* amorphous In-Zn oxide (In:Zn = 1:2), O atom (bonded to 3 In and 1 Zn; to 2 In and 2 Zn without the defect; 3.84 Å from the defect) at interstitial H (charge +1; as a hydroxyl; nearest metals Zn at 2.5 Å, Zn at 2.5 Å, In at 2.7 Å, In at 2.9 Å and Zn at 3.1 Å): HSE06 on r2SCAN geometries (remark: such values missed their lab check; a learned potential made the glass; includes a lasting rearrangement of the glass) ¹⁷O QCC (C_Q) 3.04 MHz
* dissociation of gaseous GeH2(OH)2⁻ into GeH2(OH) and OH⁻: ωB97M-V//ωB97X-D3(BJ) (remark: not checked against measurements; the ion is at best metastable) dissociation energy (T = 0 K) 2.10 eV
* non-crystalline Ga2O3, Ga atom (bonded to 5 O at 1.85 to 2.15 Å) (the higher in coupling of 2 such), defect-free, melt-quenched sample 2: DFT-r2SCAN (remark: such values missed their lab check; a learned potential made the glass) ⁷¹Ga quadrupole coupling constant (C_Q) -10.9 MHz, electric field gradient asymmetry parameter 0.67
* silylated SiO2 (α-cristobalite, (101) face) with 2.4 –OSi(CH₃)₃ and 2.4 residual OH per nm², Cl atom (bonded to C of the surface; accepting an H bond from O) of reacted Cl2 (split into CH3Cl (with CH3 from the slab, with no bond to the surface) and Cl (on Si)), surface concentration Γ = 0.61 nm⁻²: HSE06 ΔSCF on r2SCAN+rVV10 geometries (remark: its lab check passed, but had no case like this; one of several forms of this termination; other products may be lower) Cl 2p3/2 binding energy (referenced to the vacuum level of the adsorbate-free surface, calibrated to one measured line) 205.10 eV
* reaction of adsorbed N,N'-dimethylacetamidinate with adsorbed CH3OH to give adsorbed N,N'-dimethylacetamidine and adsorbed CH3O on Ru(0001), HMe-amd: N,N'-dimethylacetamidine, Me-amd: N,N'-dimethylacetamidinate: r2SCAN+rVV10//rev-vdW-DF2 (remark: the same calculation in rev-vdW-DF2 missed its lab check) activation energy relative to the separately adsorbed reactants 0.12 eV
* amorphous oxide with a metal composition of In:Ga:Zn = 5:1:6, O atom (neighbours In at 2.20 Å (which has 5 O), In at 2.21 Å (5 O), In at 2.30 Å (5 O), In at 2.37 Å (5 O); 2.26 Å from the defect) at an O vacancy holding one H (charge +1; as H on metal; the missing O was bonded to 4 In; nearest metals In at 1.9 Å, In at 2.3 Å, In at 2.3 Å, In at 2.4 Å and In at 3.8 Å): LAK ΔSCF on r2SCAN geometries (remark: not checked against measurements; a learned potential made the glass; without the cell's charged background, about 0.2 eV higher per unit of positive charge) E_B(O 1s) − ⟨E_B(O 1s, defect-free film)⟩ 0.24 eV
* SiH2* on Ir(211): RPBE//rev-vdW-DF2 (remark: the same calculation in rev-vdW-DF2 missed its lab check; some starts fell apart, so it may be short-lived) formation energy relative to SiH4(g) and H2(g) -1.45 eV
* gas-phase dissociative electron attachment e⁻ + InMe(OH2) → InMe⁻ + H2O: r2SCAN-D4//ωB97X-D3(BJ) (remark: not checked against measurements) E_th (thermochemical, 0 K) -0.04 eV
* single rhodium adatom on suspended monolayer NbS2 (1H polytype) without defects, at the saddle point for penetration through the sheet: rev-vdW-DF2 sheet distortion energy (E_dist) 3.65 eV
* clean tungsten (110) surface, reaction Mo(NMe2)4 → Mo(NMe2)3* + NMe2* (Mo(NMe2)4 = tetrakis(dimethylamido)molybdenum) at a full inhibitor layer of butanethiol (bound by BuSH → C4H9* + S* + ½ H2; 2.7 per nm²), less one molecule per cell,, 1.48 nm² supercell, gas pressure 10 Pa: transition-state theory on r2SCAN+rVV10 (remark: not checked against measurements; from a constrained structure, not a true saddle; the inhibitors move aside, over an unknown barrier; the top may be a constrained point on the way into the layer; with estimated vibrations) log10 of the net turnover frequency in s⁻¹ at 150 °C, neglecting competing reactions -3.7, log10 of the net turnover frequency in s⁻¹ at 250 °C, neglecting competing reactions -4.1, log10 of the net turnover frequency in s⁻¹ at 350 °C, neglecting competing reactions -4.3
* centrosymmetric orthorhombic (Pbcn) Hf0.5Zr0.5O2 with Y dopants on 6.25% and Ta dopants on 6.25% of the metal sites, unstressed, disorder represented by a single Hf14Zr14Y2Ta2O64 quasirandom cell: r2SCAN+rVV10 Q_Bader(Y), mean 2.26 e, Q_Bader(Hf), mean 2.73 e, Q_Bader(Zr), mean 2.70 e, Q_Bader(Ta), mean 3.05 e, Q_Bader(O), mean -1.36 e
* gaseous GaMe3, name: trimethylgallium (TMGa): ωB97M-V//ωB97X-D3(BJ) VIE 9.59 eV
* amorphous In-Ga-Zn oxide (In:Ga:Zn = 2:1:1), O atom (of a hydroxyl; neighbours Zn at 1.92 Å (which has 4 O), In at 2.28 Å (6 O), In at 2.33 Å (5 O); H at 0.991 Å; 0.99 Å from the defect) at interstitial H (charge -1; as a hydroxyl; nearest metals Zn at 2.4 Å, Zn at 2.5 Å, In at 2.6 Å, In at 2.8 Å and In at 3.0 Å): DFT-r2SCAN (remark: not checked against measurements; a learned potential made the glass; metals trap two of the electrons, and in HSE06 such forms are almost never as stable as charge +1; without the cell's charged background, about 0.2 eV higher per unit of positive charge; with the core hole its sign may differ) initial-state O 1s core-level shift (CLS) from the mean O binding energy in the defect-free film 0.68 eV, initial-state contribution to the O 1s binding energy shift, referenced to the same atom with no defect present -0.35 eV
* Ag (Fm-3m), in shear on (111) along [11-2], other stresses relaxed: DFT-r2SCAN lowest phonon frequency at 12.2% shear strain (small-supercell wavevectors, translational modes excluded, negative if imaginary) 1.13 THz
* SOCl2 adsorbed on amorphous HfO2 with 6.7 OH per nm², coverage 0.84 per nm², reacted: split into SO2Cl (with O from the surface, on Hf) and Cl (on Hf), 1 S-Cl bond opened: RPBE-D3//r2SCAN+rVV10 (remark: not checked against measurements; one small patch, and a learned potential made the glass; other products may be lower) energy of reactive adsorption from the gas phase, negative for exothermic adsorption -1.40 eV
* nickel monosilicide (NiSi) (Pnma), pair of substitutional Al on the Si site and off-centre substitutional O on the Ni site, MnP structure, 96-atom host supercell: RPBE on rescaled r2SCAN geometries (remark: not checked against measurements; may include binding to the vacancy beside O; only an order of magnitude, with no vibrational entropy) common logarithm of the equilibrium pair formation constant at 100 °C (pairs over the product of unbound solutes, each normalised per host atom, at infinite dilution) 8.7, common logarithm of the equilibrium pair formation constant at 400 °C (pairs over the product of unbound solutes, each normalised per host atom, at infinite dilution) 5.1
* outward diffusive transport of H at the mixed Al–Ni termination of NiAl(110), the most weakly bound atom of an adsorbed layer of 10.0 H atoms/nm² (7 per cell), with the others left on the surface, from its most stable site up to 2.15 Å deep to that on the surface, no tunneling: BEEF-vdW + harmonic transition-state theory on rescaled rev-vdW-DF2 geometries and vibrations (remark: not checked against measurements) log₁₀(k/s⁻¹) at 200 °C 8.6, log₁₀(k/s⁻¹) at 300 °C 9.4, log₁₀(k/s⁻¹) at 400 °C 9.9
* amorphous ternary oxide containing indium and zinc in a mole ratio of 1 to 1, O atom (bonded to 2 In and 2 Zn at 1.97 to 2.24 Å), defect-free, melt-quenched sample 3: DFT-r2SCAN (remark: such values missed their lab check; a learned potential made the glass) ¹⁷O QCC (C_Q) 2.16 MHz, electric field gradient asymmetry parameter 0.71
* amorphous oxide with a metal composition of In:Ga:Zn = 10:1:1, O atom (neighbours Ga at 1.83 Å (which has 4 O), In at 2.11 Å (5 O), In at 2.14 Å (6 O)), no defects, quench #4, broadening = 1 eV, energy calibrated to expt. ZnO peak: r2SCAN with a full core hole (remark: not checked against measurements; a learned potential made the glass) cross section at the 1st of 3 maxima in the O K-edge NEXAFS spectrum 1.05 Mb, oxygen K-edge photoabsorption cross section at peak 2 of 3 0.71 Mb, absolute height of the 3rd of 3 oxygen K-edge absorption peaks 0.69 Mb
* gallium phosphide (GaP) (F-43m), tensile loading in the [111] direction, uniaxial stress state: DFT-r2SCAN lateral strain normal to both the tensile axis and [1-10] at 1% elongation -0.2 %, lateral strain normal to both the tensile axis and [1-10] at 2.5% elongation -0.4 %, lateral strain normal to both the tensile axis and [1-10] at 5% elongation -0.7 %, lateral strain normal to both the tensile axis and [1-10] at 7.5% elongation -1.0 %, lateral strain normal to both the tensile axis and [1-10] at 10% elongation -1.2 %, lateral strain normal to both the tensile axis and [1-10] at 12.5% elongation -1.3 %
* ScAl7N8 (Cm), P on Al's site, an ordered alloy, on the 2a site with 4 N neighbours at a mean 1.91 Å: DFT-HSE06 (remark: the host's gap may be too narrow) (2+/0) transition level above the valence band 3.74 eV, (2+/0) transition level below the conduction band 1.64 eV
* the gas-phase reaction HfCp2Cl2 + B(OH)(OSiH3)2 → Hf(OB(OSiH3)2)CpCl2 + CpH, second reactant: a molecular model of boron's hydroxyl; surface modeled: silica: r2SCAN-D4//ωB97X-D3(BJ) (remark: not checked against measurements) enthalpy change of the reaction at 298 K -10.9 kJ/mol
* dissociative attachment process e + AlCl(PH3) → Cl + Al(PH3)⁻ in the gas phase: B2GP-PLYP-D3(BJ)//ωB97X-D3(BJ) (remark: not checked against measurements) E_th (thermochemical, 0 K) 4.61 eV
* fluorinated α-Al2O3(0001), θ(F) = 15.3 nm⁻², reaction Al* + 3 F* + 2 Hhfac(g) → Al vacancy + AlF(hfac)2(g) + 2 HF(g) at a top Al atom (originally bonded to 3 O and 3 F), cell area 1.37 nm²: rev-vdW-DF2//r2SCAN+rVV10 (remark: r2SCAN+rVV10 missed its lab check on which materials etch) energy change of the overall reaction per etched atom 3.18 eV